Simulation summary

* amorphous Sb40Ge8Se52: r2SCAN+rVV10 (remark: a learned potential made the glass) density 5.182 g/cm³, Young's modulus 21.0 GPa, mean coordination 2.66, mean bond length 2.634 Å, formation energy -0.138 eV/atom
* amorphous Ag20Ge12Si11S57: r2SCAN+rVV10 (remark: a learned potential made the glass) density 3.872 g/cm³, Young's modulus 31.2 GPa, mean coordination 3.42, mean bond length 2.392 Å, formation energy -0.319 eV/atom
* melt-quenched amorphous La-Nb-Y-O (cation ratio La:Nb:Y = 54:36:10): r2SCAN+rVV10 (remark: a learned potential made the glass) density 5.768 g/cm³, Young's modulus 87.9 GPa, mean coordination of the cations 6.74, mean bond length 2.326 Å, formation energy -3.48 eV/atom
* melt-quenched amorphous germanium-antimony-selenium-sulfur (10 at.% Ge, 28 at.% Sb, 52 at.% Se and 10 at.% S): r2SCAN+rVV10 (remark: a learned potential made the glass) density 4.686 g/cm³, Young's modulus 16.9 GPa, mean coordination 2.56, mean bond length 2.532 Å, formation energy -0.214 eV/atom
* melt-quenched amorphous (Zr₀.₅₁Si₀.₃₂Hf₀.₁₇)O₂: r2SCAN+rVV10 (remark: a learned potential made the glass) density 5.045 g/cm³, Young's modulus 101 GPa, mean coordination of the cations 5.52, mean bond length 2.007 Å, formation energy -3.41 eV/atom
* melt-quenched amorphous Zn-Ga-In-Ge-O (cation ratio Zn:Ga:In:Ge = 28:26:26:20): r2SCAN+rVV10 (remark: a learned potential made the glass) density 5.584 g/cm³, Young's modulus 92.2 GPa, mean coordination of the cations 4.71, mean bond length 1.974 Å, formation energy -1.79 eV/atom
* amorphous Fe75Co15B5P5: r2SCAN (remark: a learned potential made the glass) density 7.598 g/cm³, mean coordination 12.5, mean bond length 2.546 Å, formation energy 0.0324 eV/atom
* amorphous iron-cobalt-boron (84 at.% Fe, 5 at.% Co and 11 at.% B): r2SCAN (remark: a learned potential made the glass) density 7.540 g/cm³, mean coordination 12.4, mean bond length 2.524 Å, formation energy 0.0776 eV/atom
* amorphous Ge16Sb9Se75: r2SCAN+rVV10 (remark: a learned potential made the glass) density 4.421 g/cm³, Young's modulus 14.1 GPa, mean coordination 2.43, mean bond length 2.435 Å, formation energy -0.113 eV/atom
* melt-quenched amorphous (Hf₀.₅₂Ti₀.₄₈)O₂: r2SCAN+rVV10 (remark: a learned potential made the glass) density 7.001 g/cm³, Young's modulus 120 GPa, mean coordination of the cations 6.08, mean bond length 2.033 Å, formation energy -3.51 eV/atom
* melt-quenched amorphous (Si₀.₅Ti₀.₂₅Zr₀.₂₅)O₂: r2SCAN+rVV10 (remark: a learned potential made the glass) density 3.312 g/cm³, Young's modulus 82.2 GPa, mean coordination of the cations 4.70, mean bond length 1.836 Å, formation energy -3.18 eV/atom
* amorphous Zr65Cu25Al10: r2SCAN (remark: a learned potential made the glass) density 6.588 g/cm³, mean coordination 12.1, mean bond length 3.022 Å, formation energy -0.0714 eV/atom
* amorphous cobalt-iron-tantalum-boron (41 at.% Co, 33 at.% Fe, 6 at.% Ta and 20 at.% B): r2SCAN (remark: a learned potential made the glass) density 8.834 g/cm³, mean coordination 12.4, mean bond length 2.465 Å, formation energy -0.0200 eV/atom
* melt-quenched amorphous Zr-Bi-Ti-O (cation ratio Zr:Bi:Ti = 58:31:11): r2SCAN+rVV10 (remark: a learned potential made the glass) density 6.565 g/cm³, Young's modulus 106 GPa, mean coordination of the cations 6.23, mean bond length 2.178 Å, formation energy -2.98 eV/atom
* melt-quenched amorphous Zn-Ge-W-O (cation ratio Zn:Ge:W = 60:26:14): r2SCAN+rVV10 (remark: a learned potential made the glass) density 5.464 g/cm³, Young's modulus 71.0 GPa, mean coordination of the cations 4.42, mean bond length 1.907 Å, formation energy -1.79 eV/atom
* melt-quenched amorphous SnAs₂Sb₄Te₃: r2SCAN+rVV10 (remark: a learned potential made the glass) density 5.974 g/cm³, Young's modulus 28.4 GPa, mean coordination 2.93, mean bond length 2.840 Å, formation energy 0.0379 eV/atom
* melt-quenched amorphous germanium-tellurium-selenium-sulfur (32 at.% Ge, 18 at.% Te, 12 at.% Se and 38 at.% S): r2SCAN+rVV10 (remark: a learned potential made the glass) density 3.732 g/cm³, Young's modulus 18.8 GPa, mean coordination 2.64, mean bond length 2.361 Å, formation energy -0.182 eV/atom
* melt-quenched amorphous Ti-La-Hf-O (cation ratio Ti:La:Hf = 37:36:27): r2SCAN+rVV10 (remark: a learned potential made the glass) density 6.308 g/cm³, Young's modulus 109 GPa, mean coordination of the cations 6.39, mean bond length 2.218 Å, formation energy -3.63 eV/atom
* melt-quenched amorphous SiTe: r2SCAN+rVV10 (remark: a learned potential made the glass) density 4.091 g/cm³, Young's modulus 28.8 GPa, mean coordination 3.02, mean bond length 2.486 Å, formation energy 0.0681 eV/atom
* melt-quenched amorphous Ti-Al-Nb-O (cation ratio Ti:Al:Nb = 71:20:9): r2SCAN+rVV10 (remark: a learned potential made the glass) density 3.919 g/cm³, Young's modulus 132 GPa, mean coordination of the cations 5.51, mean bond length 1.925 Å, formation energy -3.23 eV/atom
* melt-quenched amorphous Si₂₀.₄La₁₄.₉Ca₃.₉O₄₈.₇N₁₂.₂: r2SCAN+rVV10 (remark: a learned potential made the glass) density 4.455 g/cm³, Young's modulus 86.4 GPa, mean coordination of the cations 5.39, mean bond length 2.183 Å, formation energy -2.97 eV/atom
* amorphous Hf73Lu16Al11 oxynitride with 50% N: r2SCAN+rVV10 (remark: a learned potential made the glass) density 9.457 g/cm³, Young's modulus 153 GPa, mean coordination of the cations 5.61, mean bond length 2.133 Å, formation energy -2.64 eV/atom
* melt-quenched amorphous Al-Si-Ge-O (cation ratio Al:Si:Ge = 44:39:17): r2SCAN+rVV10 (remark: a learned potential made the glass) density 2.928 g/cm³, Young's modulus 85.4 GPa, mean coordination of the cations 4.20, mean bond length 1.727 Å, formation energy -2.79 eV/atom
* amorphous Ni41Fe28Ta18Hf13: r2SCAN (remark: a learned potential made the glass) density 11.65 g/cm³, mean coordination 12.2, mean bond length 2.683 Å, formation energy -0.0830 eV/atom
* amorphous calcium-titanium-boron (70 at.% Ca, 25 at.% Ti and 5 at.% B): r2SCAN (remark: a learned potential made the glass) density 1.922 g/cm³, mean coordination 12.0, mean bond length 3.610 Å, formation energy 0.170 eV/atom
* melt-quenched amorphous antimony-tellurium-selenium (40 at.% Sb, 24 at.% Te and 36 at.% Se): r2SCAN+rVV10 (remark: a learned potential made the glass) density 5.499 g/cm³, Young's modulus 18.2 GPa, mean coordination 2.59, mean bond length 2.750 Å, formation energy -0.112 eV/atom
* amorphous As11Se89: r2SCAN+rVV10 (remark: a learned potential made the glass) density 4.228 g/cm³, Young's modulus 12.7 GPa, mean coordination 2.11, mean bond length 2.377 Å, formation energy 0.0595 eV/atom
* melt-quenched amorphous arsenic-antimony-tellurium-sulfur (20 at.% As, 50 at.% Sb, 9 at.% Te and 21 at.% S): r2SCAN+rVV10 (remark: a learned potential made the glass) density 5.284 g/cm³, Young's modulus 27.0 GPa, mean coordination 2.81, mean bond length 2.687 Å, formation energy 0.0112 eV/atom
* amorphous nickel-titanium (83 at.% Ni and 17 at.% Ti): r2SCAN (remark: a learned potential made the glass) density 8.276 g/cm³, mean coordination 12.2, mean bond length 2.522 Å, formation energy -0.140 eV/atom
* melt-quenched amorphous (Ti₀.₈₇Te₀.₁₃)O₂: r2SCAN+rVV10 (remark: a learned potential made the glass) density 4.176 g/cm³, Young's modulus 105 GPa, mean coordination of the cations 5.42, mean bond length 1.943 Å, formation energy -3.00 eV/atom
* amorphous Al35Mg29Ta24Si12 oxide: a learned potential density 4.441 g/cm³, number density 79.08 atoms/nm³, mean coordination of the cations 4.802
* melt-quenched amorphous (Nb₀.₅Ta₀.₅)₂O₅: r2SCAN+rVV10 (remark: a learned potential made the glass) density 5.816 g/cm³, Young's modulus 83.5 GPa, mean coordination of the cations 5.69, mean bond length 1.958 Å, formation energy -2.93 eV/atom